First-principles data

Q: What does MACE-MPA-0 (machine-learned potential) give for Ga2AlSbN2As2 in P3m1?
A: The ΔE_f is -0.1 eV per atom.

Q: What does PET-MAD-S 1.6 (machine-learned potential) give for TaWMo2N4 in Pmm2?
A: The ΔE_f is -0.6 eV per atom.

Q: What does DFT (PBEsol) give for Li2YTe2F in Cmmm?
A: The ΔE_f is -1.7 eV per atom.

Task: estimate the PET-OMAD-S (machine-learned potential) result for Ga2AlSb3 in P63mc.
Answer: ΔE_f -0.1 eV per atom

Task: estimate the TPSS result for CsLiTa2O6 in P4/mmm (remark: doubtful: it includes the strain energy of another functional's geometry).
Answer: ΔE_f -2.5 eV per atom

Q: What does DFT (r2SCAN) give for GeTi2O6 in C222 (remark: doubtful: it includes the strain energy of another functional's geometry)?
A: The ΔE_f is -2.7 eV per atom.

Task: estimate the DFT (PBE) result for ZrSiO4 in Cmmm.
Answer: ΔE_f -2.8 eV per atom
Experimentally, ZrSiO4 (tetragonal, I41/amd) has a formation enthalpy of -1990 kJ/mol.

Task: estimate the PET-OMAD-S (machine-learned potential) result for Zr6C5 in C2/m.
Answer: ΔE_f -0.9 eV per atom

Task: estimate the DFT (PBE) result for Nb2WIrO8 in Cmm2.
Answer: ΔE_f -2.0 eV per atom

Q: What does PET-OMat-S (machine-learned potential) give for CsCr2P2 in I4/mmm?
A: The ΔE_f is -0.4 eV per atom.

Task: estimate the DFT (PBEsol) result for SrSc2PbO6 in P4/mmm.
Answer: ΔE_f -2.4 eV per atom

Task: estimate the r²SCAN+D3(BJ) result for Rb5AuSe3 in P-62m (remark: doubtful: it includes the strain energy of another functional's geometry).
Answer: ΔE_f -1.0 eV per atom

Task: estimate the PBE+U result for Ba2VGe2O8 in P4bm.
Answer: ΔE_f -2.7 eV per atom

Q: What does PET-OMat-S (machine-learned potential) give for RuPtS4 in Cmmm?
A: The ΔE_f is -0.1 eV per atom.

Q: What does SevenNet-l3i5 (machine-learned potential) give for HfTa5N6 in P-31m?
A: The ΔE_f is -1.0 eV per atom.

Q: What does MACE-MPA-0 (machine-learned potential) give for BaSrZrPbO6 in Pmmm?
A: The ΔE_f is -2.6 eV per atom.

Task: estimate the PBE+U result for Tl3CoF6 in I4/mmm.
Answer: ΔE_f -2.1 eV per atom

Q: What does PBE+U give for CoTl2O4 in Cmcm?
A: The ΔE_f is -1.1 eV per atom.

Task: estimate the PET-OMAD-S (machine-learned potential) result for ordered MoS0.5Se1.5 in P-3m1 (P-3m1 ordered phase, 5% dissimilar pairs) (remark: doubtful: it includes the strain energy of another functional's geometry).
Answer: ΔE_f -0.8 eV per atom

Q: What does DFT (PBEsol) give for ScY2InO6 in R3?
A: The ΔE_f is -3.1 eV per atom.

Q: What does DFT (PBEsol) give for Pb7Sn in P3m1?
A: The ΔE_f is 0.3 eV per atom.

Q: What does PET-OMAD-S+D3(BJ) (machine-learned potential) give for Zn2NI in P3m1?
A: The ΔE_f is -0.1 eV per atom.

Q: What does DFT (PBEsol) give for InSrH3 in Pm-3m?
A: The ΔE_f is 0.0 eV per atom.

Q: What does DFT (PBE) give for Mg2GeZnO4 in P4mm?
A: The ΔE_f is -1.8 eV per atom.